According to LDA, a two-dimensional (2D) nanosheet of CrTe₂I (No. 12) (1 ML) has a net spin moment of 0.8 μB/atom. At the r²SCAN level, the Mn-Ga-Al compound Mn₄GaAl₅ (No. 12) shows a net spin moment of 1.1 μB/atom. At the HSE12s level, the (100) surface plane of gadolinium gold silicide GdAu₂Si₂ (No. 139) (thickness t = 8.5 Å) shows a net spin moment of 1.5 μB/atom. At the r²SCAN level, a (110) surface slab of Fe-Pt-Ni compound Fe₃PtNi₂ (about 7 Å thick, orientation given in the ordered crystal's axes, with ruthenium in place of the outermost iron) shows a net spin moment of 1.5 μB/atom.